Formula	Space group	Functional	Net moment [μB/atom]
liebenbergite (dinickel orthosilicate)	-	r²SCAN	0.0
Li<sub>5</sub>Mn<sub>7</sub>O<sub>16</sub>	Pnnm	r2SCAN+U	0.8
Co2GaGe	Fm-3m	r²SCAN	0.4
BiGe	P-3m1	r2SCAN+rVV10	0.0
orthorhombic CaVO3	Pnma	r2SCAN+U	0.0
LaN<sub>3</sub>Sc<sub>2</sub>	P-3	r²SCAN	0.0
Al<sub>2</sub>Cs<sub>24</sub>P<sub>6</sub>Sb<sub>6</sub>Si<sub>2</sub>Te	P-3	r²SCAN	0.0
SrZr2O5	Cmmm	r²SCAN	0.0
Cu<sub>3</sub>Sr	Cmcm	r²SCAN	0.0
ordered Ba<sub>2</sub>LaHf<sub>0.5</sub>Ti<sub>2.5</sub>H<sub>3</sub>O<sub>6</sub>	P-3m1	r²SCAN	0.0
As<sub>2</sub>HfNi	P-6m2	r2SCAN+rVV10	0.0
Co<sub>3</sub>F<sub>12</sub>Mn	C2/c	HSE	0.0